First-principles data

Ti-Ga compound Ti<sub>3</sub>Ga<sub>5</sub> in Pmmm by DFT-PBEsol -> Debye temperature Θ<sub>D</sub> from the average sound velocity 443.4 K
GeSiCSn in R3m by DFT-PBEsol -> near-Fermi-level density of states (DOS, window half-width ≈ 0.2 eV) 0.050 states/eV per atom
indium aluminum antimonide (InAl<sub>4</sub>Sb<sub>5</sub>) in I-4, at the lattice parameters of GaAl<sub>4</sub>Sb<sub>5</sub> by DFT (r2SCAN) -> theoretical band gap 1.44 eV
NaCd<sub>2</sub>InSe<sub>3</sub>S in Cm, at the lattice parameters of NaCd<sub>2</sub>GaSe<sub>3</sub>S by DFT (r2SCAN) -> theoretical smallest valence-to-conduction band gap at the same k-point 1.614 eV
Ba-Sr-Ag compound Ba<sub>2</sub>SrAg in P4/mmm by rMS-RPBEl -> near-Fermi-level density of states (DOS, window half-width ≈ 0.2 eV) 1.101 states/eV per atom, mean Fermi speed 2.825 10⁵ m/s
RbYIn2F6 in R3, at 3 GPa by DFT-PBEsol -> lowest optical phonon frequency at Γ (imaginary shown as negative) 46.63 cm-1
beta-GaS, applied [1-100]–[0001] shear of +3.6% by evGW0@r²SCAN -> theoretical smallest valence-to-conduction band gap at the same k-point 3.363 eV; vs measured: unstrained GaS (P63/mmc): smallest direct gap 2.8 eV (298 K, approximate one-photon absorption edge)
vacancy-ordered double perovskite Cs<sub>2</sub>TiBr<sub>6</sub> by DFT (r2SCAN) (remark: without LO-TO splitting) -> maximum zone-center phonon frequency (no LO-TO splitting) 250 cm-1
W-Ir-Al compound W<sub>6</sub>IrAl in Pm-3 by DFT-PBEsol -> near-Fermi-level density of states (DOS, window half-width ≈ 0.2 eV) 0.847 states/eV per atom, G<sub>Hill</sub> 135.9 GPa, VRH-averaged elastic modulus E 354.7 GPa, c<sub>11</sub> 599.1 GPa, c<sub>12</sub> 154.9 GPa, c<sub>44</sub> 96.74 GPa
lanthanum yttrium oxide (La<sub>5</sub>YO<sub>9</sub>) in P3m1 by PET-OMAD-S+D3(BJ) (machine-learned potential) (remark: doubtful: it relaxed to a cell whose proportions differ from the given one's by over 8%) -> B<sub>0</sub> 165 GPa
W-Pt-Al compound WPt<sub>5</sub>Al<sub>4</sub> in P4/mmm by DFT (r2SCAN) -> ΔE<sub>f</sub> -0.79 eV/atom
silver yttrium telluride (AgYTe<sub>2</sub>) in R3m by hybrid DFT (HSE06) -> lowest optical phonon frequency at Γ (imaginary shown as negative) 19.21 cm-1